Relaxed structures from a DFT study of these cases:
- a Si vacancy with added H near the interface of amorphous SiO2 on amorphous InGaZnO4
- a Si vacancy near the interface of amorphous SiO2 on amorphous InGaZnO4

They can include metastable forms and reference structures, such as a clean host or a free molecule. Learned potentials proposed many of the starting structures, and made any amorphous part.

A periodic cell (Ga20In20O150Si34Zn20, charge -1, net moment 1 μB), relaxed in r2SCAN:
244
Lattice="11 0 0 0 11 0 0 0 26.3236" pbc="T T T"
Si 9.323 10.023 0.08
O 7.634 9.918 0.16
O 9.772 0.504 0.36
O 6.769 1.852 0.394
O 4.681 3.689 0.541
O 1.564 7.465 0.507
Zn 8.88 2.105 0.634
Zn 0.469 5.76 0.606
Ga 6.314 0.123 0.732
O 2.204 2.516 0.725
O 2.173 10.459 0.799
In 5.421 5.732 0.9
O 9.559 5.995 0.979
O 6.677 7.393 1.119
O 10.011 8.995 1.152
In 8.654 7.529 1.923
Ga 0.934 8.666 1.935
Zn 2.983 3.876 2.026
In 1.933 0.998 2.203
O 9.026 3.218 2.182
O 1.06 4.716 2.206
O 6.089 10.743 2.486
O 4.316 5.367 2.654
O 2.735 8.428 2.823
Zn 4.665 9.343 2.758
Ga 10.68 3.593 2.863
O 6.003 2.823 3.148
O 10.944 7.437 3.079
O 0.758 10.207 3.124
O 0.403 1.961 3.247
O 3.552 10.903 3.313
O 3.126 2.499 3.444
Zn 7.866 2.478 3.516
Zn 3.685 6.961 3.746
O 8.177 8.535 3.669
Ga 5.566 4.488 3.795
O 7.024 5.609 3.913
Zn 7.43 10.275 3.893
In 5.061 1.184 4.017
Zn 0.777 5.88 3.978
Ga 2.276 9.836 4.146
O 8.576 0.81 4.257
O 5.164 8.169 4.278
O 10.349 4.492 4.492
In 10.666 0.607 4.67
In 9.972 8.189 4.795
O 2.44 6.12 4.921
Zn 6.859 7.387 4.913
Ga 2.598 2.198 5.211
O 6.165 10.845 5.276
O 1.78 0.54 5.36
In 8.398 4.909 5.397
O 7.309 3.109 5.543
O 4.77 4.569 5.452
O 2.708 8.999 5.683
O 8.617 6.932 5.828
O 10.59 9.84 5.783
O 4.316 1.9 5.905
O 0.221 6.978 6.047
Zn 5.05 9.293 6.008
O 1.854 3.584 6.176
O 10.152 1.834 6.338
Ga 3.155 4.955 6.305
In 7.973 1.232 6.404
Zn 10.895 3.634 6.355
Ga 1.929 7.519 6.487
Ga 5.63 3.472 6.733
O 6.259 7.959 6.985
In 2.013 10.477 7.248
O 9.482 4.753 7.265
O 3.077 6.398 7.42
Ga 10.018 6.61 7.465
O 8.192 10.498 7.523
O 6.169 1.817 7.612
O 6.604 4.886 7.615
O 4.25 10.144 7.59
Ga 4.53 0.962 7.708
Zn 10.071 9.795 7.683
O 3.988 3.884 7.925
Ga 7.527 8.841 8.009
O 2.743 1.298 8.061
O 1.561 8.607 8.095
Zn 5.599 6.601 8.316
O 9.232 8.093 8.255
Zn 10.39 1.658 8.408
O 8.523 2.236 8.458
O 0.344 10.984 8.5
Ga 2.438 2.987 8.61
Ga 7.951 4.032 8.626
O 0.399 6.143 8.699
O 0.595 3.254 8.786
Ga 6.862 1.455 9.428
In 2.26 7.01 9.37
O 4.327 7.663 9.438
Ga 10.767 4.712 9.632
O 5.062 0.725 9.666
O 6.867 9.1 9.724
In 4.746 9.633 9.786
O 6.648 3.292 9.926
Zn 4.876 4.144 9.866
O 8.934 5.019 9.857
Zn 0.962 9.855 10.095
O 3.202 3.015 10.344
O 6.202 6.04 10.364
O 3.41 5.585 10.54
O 7.697 0.693 10.867
O 2.884 10.334 10.867
O 1.355 8.1 11.038
O 10.316 10.421 10.954
In 8.36 9.679 11.118
Ga 7.894 5.975 11.155
O 0.496 5.05 11.29
Ga 4.731 6.724 11.299
In 3.521 1.261 11.399
O 9.742 2.544 11.429
Zn 2.309 4.294 11.523
O 8.949 7.446 11.577
In 7.661 2.651 11.888
O 4.612 8.549 11.885
Ga 10.612 0.98 11.952
O 1.354 1.617 12.097
O 5.619 2.187 12.179
In 0.079 6.987 12.326
O 7.733 4.691 12.48
Zn 10.449 3.922 12.567
In 2.62 8.973 12.657
O 4.425 5.855 13.054
O 7.381 9.637 13.098
O 6.566 7.189 13.252
O 2.08 6.979 13.425
Ga 5.732 8.798 13.365
O 9.885 0.097 13.488
O 3.662 1.599 13.511
O 2.297 4.3 13.459
Zn 8.412 7.793 13.645
O 10.306 5.52 13.653
O 10.275 8.427 13.689
Si 5.243 2.07 13.778
O 1.332 10.091 13.799
Si 3.015 5.711 13.876
O 8.251 2.139 13.964
Zn 7.668 0.293 14.053
In 1.814 2.254 14.105
O 10.81 2.775 14.137
In 6.437 5.268 14.074
Si 10.778 9.896 14.155
O 4.228 9.23 14.41
O 5.886 0.78 14.482
O 5.496 3.493 14.497
Si 9.44 2.576 14.967
Si 9.59 5.5 15.116
O 8.294 6.429 15.059
O 3.321 5.681 15.486
O 9.039 4.029 15.556
O 10.384 10.017 15.753
Si 4.038 9.689 15.969
O 1.963 2.163 16.119
O 9.714 1.563 16.208
O 5.885 5.847 16.215
O 10.74 5.888 16.191
O 2.835 10.698 16.265
O 7.89 10.793 16.426
Si 9.502 0.022 16.641
O 6.033 7.108 16.6
O 5.436 10.192 16.572
O 3.78 8.374 16.904
Si 3.371 5.061 16.981
Si 2.423 1.03 17.12
O 4.272 3.736 17.066
Si 6.51 0.166 17.229
O 6.166 1.749 17.265
O 1.847 4.823 17.488
Si 0.403 5.552 17.597
Si 4.79 7.498 17.784
Si 4.883 2.518 17.916
O 3.711 1.417 18.054
O 4.049 6.108 18.067
O 1.266 0.692 18.203
O 9.835 10.772 18.198
O 0.616 7.007 18.288
O 10.43 4.638 18.526
O 6.603 10.677 18.793
Si 10.903 0.656 19.039
O 5.64 8.196 18.976
O 10.161 2.081 19.233
O 5.376 3.091 19.359
O 2.66 8.182 19.56
Si 10.307 3.592 19.746
Si 1.25 7.382 19.699
Si 5.887 9.633 19.785
O 4.38 10.017 20.267
O 3.125 3.86 20.443
O 0.212 0.002 20.481
O 1.556 6.043 20.532
O 0.248 8.355 20.517
Si 4.72 3.809 20.637
O 0.628 3.597 20.659
O 9.068 4.016 20.722
O 5.191 5.357 20.802
Si 3.379 8.889 20.839
Si 1.823 4.557 21.072
O 6.712 9.588 21.174
Si 0.634 9.707 21.335
O 4.131 7.711 21.683
O 2.223 9.636 21.685
O 5.058 2.985 21.982
Si 5.024 6.401 22.029
Si 8.845 3.868 22.317
O 6.525 6.863 22.355
O 7.604 2.891 22.6
O 6.082 0.716 22.743
O 1.941 4.698 22.671
O 10.867 9.738 22.735
Si 6.762 10.239 22.689
O 8.945 7.934 22.811
Si 6.139 2.31 22.97
O 10.207 3.367 23.019
O 8.348 10.492 22.98
O 8.539 5.313 23.051
Si 7.87 6.804 23.209
O 4.374 5.579 23.29
Si 9.448 9.384 23.377
O 6.121 9.263 23.782
Si 2.931 5.067 23.88
O 5.761 2.719 24.495
Si 10.62 3.402 24.596
O 2.37 6.364 24.684
O 0.803 2.328 24.818
O 3.006 3.713 24.777
O 7.584 6.883 24.807
O 9.665 9.349 24.964
O 3.06 0.932 25.112
O 2.861 9.08 25.073
O 10.948 4.903 25.168
Si 2.308 2.372 25.437
O 9.196 3.125 25.354
In 8.729 5.223 25.626
In 6.2 8.416 25.633
Si 2.768 7.568 25.703
Si 3.205 10.477 25.883
Si 5.969 3.139 26.052
O 6.877 4.501 26.196
O 4.32 7.241 26.172
O 4.814 10.276 26.315

A periodic cell (Ga20In20O150Si34Zn20, charge -1, net moment 1 μB), relaxed in r2SCAN:
244
Lattice="11 0 0 0 11 0 0 0 26.3236" pbc="T T T"
O 7.658 9.935 0.146
Si 9.348 10.04 0.061
O 9.799 0.517 0.355
O 6.784 1.863 0.406
O 4.693 3.705 0.543
O 1.58 7.477 0.505
Zn 8.892 2.107 0.639
Zn 0.486 5.774 0.595
Ga 6.329 0.131 0.728
O 2.212 2.536 0.72
O 2.199 10.476 0.804
In 5.435 5.749 0.899
O 9.578 6.009 0.976
O 6.698 7.404 1.109
O 10.032 9.005 1.132
In 8.672 7.544 1.92
Ga 0.932 8.687 1.933
Zn 2.984 3.897 2.021
In 1.933 1.022 2.196
O 9.02 3.236 2.173
O 1.062 4.74 2.208
O 6.076 10.759 2.478
O 4.304 5.396 2.642
O 2.714 8.458 2.832
Zn 4.647 9.377 2.755
Ga 10.668 3.625 2.855
O 5.989 2.844 3.134
O 10.928 7.471 3.082
O 0.748 10.238 3.126
O 0.407 1.997 3.242
O 3.544 10.931 3.333
O 3.13 2.513 3.431
Zn 7.853 2.516 3.513
Zn 3.68 6.986 3.734
O 8.164 8.555 3.655
Ga 5.556 4.509 3.784
O 7.005 5.643 3.896
Zn 7.427 10.302 3.869
In 5.049 1.223 4.037
Zn 0.762 5.909 3.966
O 8.557 0.841 4.237
Ga 2.262 9.869 4.152
O 5.142 8.209 4.273
O 10.3 4.553 4.459
In 10.646 0.634 4.647
In 9.951 8.211 4.802
O 2.414 6.184 4.923
Zn 6.842 7.425 4.89
Ga 2.564 2.222 5.189
O 6.178 10.883 5.274
O 1.745 0.566 5.386
O 4.748 4.59 5.423
In 8.345 4.936 5.407
O 7.283 3.127 5.53
O 2.689 9.057 5.701
O 8.596 6.954 5.83
O 10.44 9.901 5.785
O 4.258 1.889 5.93
O 1.775 3.64 6.045
Zn 5.048 9.356 6.004
O 0.216 7.034 6.068
O 10.134 1.874 6.298
Zn 10.848 3.682 6.281
Ga 3.109 4.965 6.266
In 7.94 1.245 6.39
Ga 1.937 7.56 6.481
Ga 5.558 3.502 6.764
O 6.213 7.986 6.957
O 9.461 4.776 7.261
In 2.03 10.536 7.28
O 3.164 6.465 7.381
Ga 9.99 6.644 7.463
O 6.147 1.862 7.625
O 6.555 4.911 7.61
O 4.238 10.173 7.612
Zn 9.967 9.893 7.693
O 8.052 10.563 7.657
Ga 4.53 0.989 7.784
O 3.88 3.951 7.785
Zn 5.28 6.543 8.034
Ga 7.472 8.817 8.046
O 1.576 8.641 8.115
O 2.758 1.337 8.242
O 9.208 8.142 8.231
Zn 10.447 1.736 8.337
O 8.554 2.232 8.409
O 0.328 0.017 8.462
Ga 7.928 4.044 8.611
Ga 2.495 3.097 8.665
O 0.373 6.164 8.691
O 0.636 3.304 8.831
Ga 6.968 1.379 9.4
In 2.207 7.054 9.373
O 4.366 7.613 9.449
Ga 10.721 4.743 9.642
O 5.109 0.708 9.706
O 8.882 5.082 9.836
O 6.857 9.03 9.78
In 4.778 9.609 9.81
O 6.799 3.206 9.926
Zn 0.895 9.807 10.047
O 3.274 3.132 10.403
Zn 5.131 3.929 10.596
O 3.145 5.742 10.68
O 6.082 5.774 10.701
O 2.865 10.248 10.808
O 10.254 10.428 10.865
O 7.667 0.643 10.953
O 1.305 8.132 11.07
In 3.244 1.222 11.223
Ga 7.874 5.944 11.237
In 8.344 9.593 11.202
O 0.37 5.078 11.33
Ga 4.61 6.721 11.257
O 9.715 2.615 11.383
Zn 2.181 4.335 11.561
O 8.887 7.447 11.591
Ga 10.529 1.012 11.812
In 7.694 2.603 11.916
O 4.652 8.504 11.93
O 1.255 1.682 11.978
O 5.591 2.675 12.119
In 0.017 7.041 12.326
Zn 10.25 4.039 12.613
O 7.828 4.652 12.58
In 2.624 8.955 12.683
O 4.378 5.869 13.106
O 7.405 9.549 13.201
O 3.573 1.689 13.268
O 9.875 0.203 13.393
Ga 5.756 8.678 13.438
O 2.235 4.335 13.502
O 2.047 7.015 13.506
Si 5.128 2.14 13.613
O 6.675 7.112 13.609
O 10.296 8.576 13.602
O 10.192 5.671 13.678
O 1.362 10.243 13.694
Si 2.965 5.73 13.94
Zn 7.643 0.296 14.022
O 5.811 0.759 14.01
O 8.184 2.166 14.035
In 1.724 2.274 14.026
In 6.264 5.122 13.984
Zn 8.469 7.857 13.975
Si 10.807 10.035 14.063
O 10.736 2.895 14.155
O 4.21 9.158 14.426
O 5.34 3.412 14.583
Si 9.363 2.716 14.998
Si 9.707 5.627 15.238
O 8.899 4.202 15.488
O 3.334 5.664 15.546
O 8.812 6.877 15.581
O 10.46 10.208 15.664
O 2.05 2.104 16.009
Si 4.079 9.667 15.971
O 0.077 5.485 16.11
O 6.2 5.77 16.241
O 9.672 1.717 16.252
O 2.823 10.603 16.299
O 7.932 10.841 16.348
O 5.48 10.332 16.382
O 6.134 7.07 16.496
Si 9.536 0.138 16.587
Si 3.469 5.022 17.027
O 3.979 8.393 16.977
Si 2.455 1.002 17.068
O 4.385 3.715 17.07
Si 6.563 0.163 17.195
O 6.247 1.746 17.267
Si 0.539 5.399 17.621
O 2.016 4.734 17.68
Si 4.983 7.432 17.761
Si 4.94 2.478 17.914
O 3.762 1.378 17.982
O 4.221 6.066 18.057
O 9.866 10.8 18.128
O 1.279 0.778 18.161
O 0.628 6.912 18.221
O 10.507 4.546 18.539
O 6.627 10.6 18.722
Si 10.928 0.65 19.01
O 5.82 8.101 18.978
O 10.142 2.033 19.296
O 5.385 3.001 19.39
O 2.659 8.087 19.505
Si 1.234 7.317 19.642
Si 10.339 3.543 19.786
Si 5.949 9.565 19.754
O 4.414 9.905 20.166
O 0.244 8.314 20.445
O 0.266 10.946 20.417
O 3.153 3.867 20.453
O 1.498 5.991 20.51
O 0.662 3.521 20.697
Si 4.743 3.76 20.651
O 9.102 4.024 20.736
O 5.272 5.289 20.812
Si 3.398 8.801 20.763
Si 1.832 4.529 21.078
O 6.744 9.605 21.155
Si 0.662 9.649 21.276
O 4.156 7.641 21.621
O 2.254 9.561 21.614
O 5.044 2.941 22.007
Si 5.066 6.357 22.012
Si 8.857 3.872 22.326
O 6.551 6.86 22.347
O 7.603 2.906 22.596
O 1.958 4.712 22.671
O 10.906 9.7 22.683
Si 6.804 10.238 22.677
O 6.118 0.708 22.76
O 8.97 7.93 22.809
O 8.393 10.494 22.947
Si 6.152 2.302 22.986
O 10.213 3.361 23.028
O 8.558 5.315 23.064
Si 7.891 6.808 23.211
O 4.404 5.564 23.284
Si 9.488 9.383 23.352
O 6.173 9.25 23.764
Si 2.955 5.074 23.876
O 5.78 2.715 24.509
Si 10.634 3.407 24.601
O 2.4 6.375 24.68
O 0.818 2.333 24.816
O 3.023 3.72 24.774
O 7.604 6.891 24.808
O 9.706 9.381 24.941
O 3.075 0.944 25.111
O 2.87 9.094 25.071
O 10.966 4.909 25.167
Si 2.322 2.383 25.433
O 9.211 3.134 25.363
In 8.743 5.229 25.631
In 6.221 8.426 25.626
Si 2.785 7.581 25.702
Si 3.223 10.49 25.88
Si 5.983 3.149 26.062
O 6.89 4.512 26.199
O 4.337 7.261 26.172
O 4.836 10.286 26.294

A periodic cell (Ga20In20O150Si34Zn20), relaxed in r2SCAN:
244
Lattice="11 0 0 0 11 0 0 0 26.3236" pbc="T T T"
O 4.746 10.31 0.03
Si 9.282 10.079 0.099
O 7.59 9.966 0.163
O 9.722 0.551 0.439
O 6.706 1.905 0.412
O 1.528 7.492 0.512
Zn 8.826 2.159 0.643
O 4.617 3.746 0.557
Zn 0.424 5.795 0.598
Ga 6.269 0.168 0.726
O 2.147 2.517 0.721
O 2.102 10.446 0.806
In 5.378 5.798 0.906
O 9.514 6.038 0.988
O 6.597 7.483 1.157
O 9.972 9.032 1.158
In 8.594 7.579 1.903
Ga 0.925 8.718 1.912
Zn 2.999 3.884 1.981
In 1.918 1.013 2.201
O 9.041 3.266 2.197
O 1.072 4.752 2.192
O 6.077 10.78 2.486
O 4.321 5.406 2.682
Zn 4.655 9.362 2.72
O 2.737 8.451 2.829
Ga 10.7 3.629 2.861
O 10.982 7.474 3.086
O 0.752 10.237 3.139
O 6.018 2.86 3.163
O 0.436 2.013 3.284
O 3.54 10.925 3.31
O 3.145 2.53 3.428
Zn 7.878 2.515 3.511
O 8.181 8.552 3.687
Ga 5.583 4.528 3.795
Zn 3.69 6.993 3.76
O 7.047 5.646 3.922
Zn 0.842 5.919 3.925
Zn 7.435 10.299 3.864
In 5.062 1.207 3.993
Ga 2.277 9.844 4.146
O 8.585 0.835 4.234
O 5.164 8.213 4.273
O 10.395 4.547 4.497
In 10.675 0.619 4.651
In 9.999 8.196 4.788
Zn 6.864 7.409 4.902
O 2.456 6.153 4.966
Ga 2.601 2.221 5.181
O 6.188 10.885 5.269
O 1.787 0.565 5.367
In 8.44 4.957 5.385
O 4.805 4.601 5.466
O 7.346 3.16 5.559
O 2.675 9.021 5.71
O 10.58 9.863 5.78
O 4.314 1.911 5.891
O 8.645 6.972 5.866
Zn 5.071 9.316 5.972
O 0.245 7.042 6.114
O 1.902 3.588 6.228
O 10.169 1.867 6.307
Zn 10.926 3.66 6.311
Ga 3.195 4.982 6.317
In 7.981 1.24 6.352
Ga 1.955 7.534 6.544
Ga 5.678 3.514 6.737
O 6.251 7.932 6.95
In 2.024 10.498 7.24
O 9.52 4.777 7.276
O 3.099 6.405 7.474
Ga 10.05 6.639 7.498
O 8.179 10.509 7.497
Ga 4.556 0.968 7.639
O 6.192 1.829 7.578
O 6.657 4.915 7.638
O 4.294 10.143 7.568
Zn 10.056 9.845 7.662
O 4.047 3.905 7.933
Ga 7.548 8.823 7.905
O 2.787 1.278 8.106
O 1.664 8.638 8.215
Zn 10.432 1.671 8.35
O 9.254 8.124 8.301
O 8.557 2.21 8.422
Zn 5.69 6.604 8.365
Ga 2.478 3.002 8.535
O 0.359 10.991 8.479
Ga 8.026 4.014 8.57
O 0.64 3.248 8.76
O 0.437 6.175 8.758
Ga 6.898 1.428 9.358
In 2.346 6.967 9.438
O 4.399 7.655 9.544
O 5.086 0.731 9.64
Ga 10.857 4.69 9.625
O 6.872 9.045 9.617
In 4.799 9.647 9.73
O 6.71 3.278 9.879
Zn 4.926 4.093 9.915
O 9.024 4.903 9.875
Zn 1.006 9.686 9.998
O 3.204 3.018 10.307
O 6.327 6.089 10.412
O 3.579 5.583 10.669
O 7.724 0.613 10.794
In 8.417 9.539 10.93
O 2.954 10.208 10.854
O 10.377 10.281 10.899
Ga 8.006 5.845 11.133
O 1.404 8.013 11.104
In 3.45 1.194 11.245
O 0.58 4.976 11.311
Ga 4.875 6.808 11.334
O 9.82 2.419 11.395
Zn 2.404 4.294 11.537
O 8.974 7.309 11.663
In 7.734 2.558 11.77
Ga 10.688 0.841 11.876
O 1.405 1.525 12.074
O 5.637 2.289 12.078
O 4.813 8.538 12.131
O 7.737 4.565 12.446
In 0.138 6.905 12.374
Zn 10.539 3.8 12.525
In 2.707 8.919 12.711
O 7.475 9.395 12.819
O 4.822 5.842 13.21
O 2.323 6.847 13.337
O 3.72 1.342 13.406
O 9.949 10.961 13.425
O 2.638 4.206 13.45
Si 5.292 1.798 13.582
Ga 5.681 9.439 13.622
Zn 7.971 0.105 13.689
O 10.367 5.396 13.656
Zn 8.362 7.813 13.692
O 6.02 0.328 13.838
O 10.286 8.267 13.778
O 1.316 9.958 13.839
O 8.289 2.005 13.876
Si 3.29 5.655 13.882
In 1.925 2.188 14.061
O 10.875 2.674 14.102
In 6.503 4.785 14.117
Si 10.776 9.758 14.199
O 3.984 9.403 14.496
O 5.608 3.011 14.609
O 8.079 6.129 14.742
Si 9.48 2.446 14.89
O 6.736 8.376 14.872
Si 9.501 5.369 15.028
O 8.989 3.887 15.456
O 3.502 5.692 15.484
O 10.221 9.914 15.74
O 9.748 1.471 16.143
O 2.083 2.235 16.053
Si 3.883 9.834 16.069
O 10.455 5.907 16.215
O 6.751 8.215 16.263
O 5.218 10.685 16.366
O 2.586 10.692 16.479
O 7.798 10.854 16.493
O 6.039 6.966 16.627
Si 9.418 10.973 16.654
Si 3.353 5.13 16.991
O 3.919 8.545 17.034
O 4.278 3.817 17.099
Si 2.355 1.151 17.181
Si 6.413 0.267 17.253
O 1.773 4.96 17.333
O 6.188 1.872 17.363
Si 0.281 5.582 17.559
Si 4.91 7.501 17.742
Si 4.859 2.594 17.972
O 4.045 6.173 18.04
O 3.673 1.502 18.083
O 1.135 1.063 18.231
O 9.845 10.773 18.191
O 0.452 7.024 18.275
O 10.415 4.576 18.494
O 6.41 10.651 18.753
O 5.671 8.137 19.042
Si 10.803 0.754 19.06
O 9.924 2.091 19.318
O 5.312 3.147 19.426
O 2.513 8.107 19.591
Si 1.065 7.388 19.708
Si 10.223 3.605 19.77
Si 5.788 9.599 19.799
O 4.262 9.946 20.235
O 3.049 4.014 20.413
O 0.2 0.059 20.455
O 0.094 8.415 20.492
O 0.572 3.53 20.65
O 1.263 6.032 20.552
Si 4.633 3.879 20.677
O 9.031 4.153 20.742
Si 3.258 8.839 20.834
O 5.182 5.394 20.854
Si 1.698 4.578 21.075
O 6.614 9.666 21.188
Si 0.542 9.747 21.316
O 4.02 7.696 21.714
O 2.121 9.611 21.682
O 4.901 3.031 22.027
Si 4.959 6.429 22.073
Si 8.76 3.952 22.323
O 6.438 6.938 22.431
O 7.483 3.004 22.556
O 1.863 4.715 22.672
O 10.771 9.824 22.71
Si 6.671 10.313 22.701
O 6.003 0.795 22.754
O 8.868 8.006 22.847
Si 6.041 2.388 22.974
O 10.109 3.408 23.024
O 8.256 10.561 23.004
O 8.472 5.382 23.099
O 4.308 5.585 23.319
Si 7.802 6.875 23.252
Si 9.372 9.466 23.387
O 6.026 9.349 23.804
Si 2.858 5.071 23.883
O 5.707 2.791 24.513
Si 10.539 3.424 24.595
O 2.301 6.366 24.7
O 0.715 2.341 24.82
O 2.927 3.712 24.776
O 7.532 6.95 24.857
O 9.634 9.449 24.97
O 2.975 0.932 25.114
O 2.812 9.094 25.067
O 10.882 4.918 25.18
Si 2.225 2.375 25.428
O 9.112 3.157 25.354
In 8.678 5.263 25.631
In 6.136 8.474 25.635
Si 2.719 7.581 25.694
Si 3.139 10.484 25.886
Si 5.911 3.194 26.069
O 6.826 4.552 26.238
O 4.273 7.268 26.159

A periodic cell (Ga20In20O150Si34Zn20), relaxed in r2SCAN:
244
Lattice="11 0 0 0 11 0 0 0 26.3236" pbc="T T T"
O 4.746 10.31 0.03
Si 9.283 10.079 0.099
O 7.59 9.966 0.162
O 9.722 0.551 0.439
O 6.706 1.905 0.411
O 1.528 7.492 0.512
Zn 8.826 2.159 0.643
O 4.617 3.747 0.556
Zn 0.424 5.795 0.598
Ga 6.269 0.168 0.726
O 2.147 2.517 0.72
O 2.102 10.446 0.806
In 5.378 5.798 0.906
O 9.514 6.038 0.987
O 6.598 7.483 1.157
O 9.972 9.032 1.158
In 8.594 7.579 1.903
Ga 0.925 8.718 1.911
Zn 2.999 3.884 1.981
In 1.918 1.013 2.2
O 9.04 3.267 2.196
O 1.072 4.752 2.192
O 6.076 10.78 2.486
O 4.321 5.406 2.682
Zn 4.654 9.363 2.72
O 2.737 8.451 2.829
Ga 10.699 3.629 2.861
O 10.982 7.474 3.085
O 0.752 10.237 3.138
O 6.018 2.86 3.163
O 0.436 2.013 3.284
O 3.54 10.925 3.31
O 3.145 2.53 3.428
Zn 7.878 2.515 3.511
O 8.181 8.552 3.687
Ga 5.583 4.528 3.795
Zn 3.69 6.993 3.76
O 7.047 5.647 3.922
Zn 0.842 5.919 3.925
Zn 7.435 10.299 3.863
In 5.062 1.207 3.993
Ga 2.277 9.844 4.146
O 8.584 0.836 4.234
O 5.164 8.214 4.273
O 10.395 4.547 4.496
In 10.675 0.619 4.65
In 9.998 8.196 4.788
Zn 6.864 7.409 4.902
O 2.456 6.153 4.966
Ga 2.601 2.221 5.181
O 6.188 10.885 5.269
O 1.786 0.566 5.367
In 8.44 4.957 5.385
O 4.805 4.601 5.466
O 7.346 3.16 5.559
O 2.675 9.021 5.71
O 10.579 9.863 5.78
O 4.314 1.911 5.891
O 8.645 6.972 5.866
Zn 5.071 9.317 5.971
O 0.245 7.043 6.114
O 1.902 3.589 6.228
O 10.168 1.867 6.306
Zn 10.926 3.66 6.31
Ga 3.195 4.982 6.317
In 7.981 1.24 6.352
Ga 1.955 7.534 6.544
Ga 5.678 3.515 6.737
O 6.251 7.933 6.95
In 2.024 10.498 7.24
O 9.52 4.777 7.275
O 3.099 6.405 7.474
Ga 10.049 6.639 7.498
O 8.178 10.51 7.497
Ga 4.556 0.968 7.639
O 6.192 1.829 7.577
O 6.657 4.915 7.638
O 4.294 10.143 7.568
Zn 10.055 9.845 7.661
O 4.047 3.905 7.933
Ga 7.548 8.824 7.906
O 2.787 1.278 8.106
O 1.664 8.638 8.215
Zn 10.432 1.671 8.349
O 9.254 8.124 8.301
O 8.557 2.21 8.422
Zn 5.69 6.604 8.365
Ga 2.478 3.002 8.535
O 0.359 10.991 8.478
Ga 8.026 4.014 8.57
O 0.641 3.248 8.76
O 0.437 6.176 8.758
Ga 6.899 1.428 9.358
In 2.346 6.967 9.438
O 4.4 7.655 9.543
O 5.087 0.731 9.64
Ga 10.857 4.69 9.625
O 6.872 9.045 9.618
In 4.799 9.647 9.73
O 6.71 3.278 9.879
Zn 4.927 4.093 9.915
O 9.024 4.903 9.875
Zn 1.006 9.686 9.998
O 3.204 3.018 10.307
O 6.327 6.088 10.413
O 3.579 5.584 10.669
O 7.725 0.613 10.794
In 8.417 9.539 10.93
O 2.954 10.208 10.854
O 10.377 10.28 10.899
Ga 8.006 5.845 11.133
O 1.405 8.013 11.104
In 3.451 1.194 11.245
O 0.58 4.976 11.311
Ga 4.875 6.808 11.334
O 9.82 2.419 11.395
Zn 2.404 4.294 11.537
O 8.974 7.309 11.663
In 7.734 2.558 11.769
Ga 10.689 0.841 11.875
O 1.405 1.525 12.073
O 5.637 2.288 12.078
O 4.813 8.537 12.131
O 7.737 4.564 12.446
In 0.138 6.905 12.374
Zn 10.539 3.8 12.525
In 2.707 8.919 12.71
O 7.475 9.395 12.819
O 4.822 5.841 13.21
O 2.324 6.847 13.337
O 3.72 1.341 13.407
O 9.95 10.962 13.425
O 2.638 4.206 13.45
Si 5.292 1.797 13.582
Ga 5.681 9.439 13.622
Zn 7.971 0.104 13.689
O 10.367 5.397 13.656
Zn 8.362 7.813 13.693
O 6.021 0.327 13.838
O 10.286 8.267 13.778
O 1.316 9.958 13.839
O 8.289 2.005 13.876
Si 3.29 5.655 13.882
In 1.925 2.188 14.061
O 10.875 2.674 14.102
In 6.503 4.785 14.116
Si 10.777 9.758 14.199
O 3.985 9.403 14.496
O 5.609 3.01 14.609
O 8.079 6.129 14.742
Si 9.48 2.446 14.89
O 6.737 8.377 14.873
Si 9.501 5.369 15.028
O 8.989 3.887 15.456
O 3.502 5.693 15.484
O 10.222 9.914 15.74
O 9.749 1.471 16.143
O 2.083 2.235 16.053
Si 3.883 9.834 16.069
O 10.456 5.907 16.215
O 6.752 8.217 16.264
O 5.219 10.686 16.366
O 2.587 10.692 16.479
O 7.798 10.854 16.493
O 6.04 6.967 16.628
Si 9.418 10.973 16.654
Si 3.354 5.13 16.991
O 3.92 8.546 17.034
O 4.279 3.818 17.099
Si 2.356 1.151 17.181
Si 6.413 0.268 17.253
O 1.773 4.961 17.334
O 6.188 1.872 17.363
Si 0.282 5.582 17.559
Si 4.911 7.501 17.742
Si 4.86 2.595 17.971
O 4.045 6.174 18.04
O 3.674 1.503 18.083
O 1.135 1.065 18.231
O 9.846 10.773 18.191
O 0.452 7.024 18.275
O 10.416 4.576 18.494
O 6.41 10.652 18.753
O 5.672 8.137 19.043
Si 10.804 0.755 19.06
O 9.924 2.091 19.319
O 5.313 3.148 19.425
O 2.513 8.108 19.59
Si 1.065 7.388 19.708
Si 10.223 3.605 19.77
Si 5.788 9.6 19.799
O 4.262 9.947 20.235
O 3.05 4.014 20.412
O 0.202 0.06 20.455
O 0.094 8.416 20.493
O 0.573 3.53 20.65
O 1.264 6.033 20.552
Si 4.633 3.879 20.677
O 9.031 4.154 20.742
Si 3.258 8.839 20.834
O 5.183 5.394 20.854
Si 1.699 4.579 21.075
O 6.614 9.667 21.188
Si 0.543 9.747 21.316
O 4.021 7.697 21.713
O 2.121 9.611 21.682
O 4.901 3.031 22.026
Si 4.96 6.429 22.073
Si 8.76 3.952 22.323
O 6.439 6.939 22.43
O 7.483 3.004 22.555
O 1.864 4.716 22.671
O 10.771 9.825 22.71
Si 6.671 10.313 22.701
O 6.003 0.795 22.755
O 8.868 8.006 22.847
Si 6.041 2.388 22.974
O 10.109 3.408 23.023
O 8.255 10.561 23.005
O 8.472 5.382 23.099
O 4.308 5.586 23.319
Si 7.802 6.876 23.252
Si 9.372 9.466 23.387
O 6.025 9.348 23.804
Si 2.859 5.071 23.883
O 5.707 2.793 24.512
Si 10.539 3.425 24.595
O 2.302 6.365 24.7
O 0.714 2.341 24.82
O 2.928 3.712 24.775
O 7.532 6.95 24.856
O 9.635 9.449 24.97
O 2.975 0.932 25.113
O 2.812 9.094 25.066
O 10.882 4.918 25.18
Si 2.225 2.374 25.428
O 9.111 3.157 25.354
In 8.678 5.264 25.631
In 6.136 8.474 25.635
Si 2.719 7.581 25.694
Si 3.139 10.484 25.885
Si 5.911 3.195 26.069
O 6.826 4.552 26.239
O 4.273 7.268 26.159
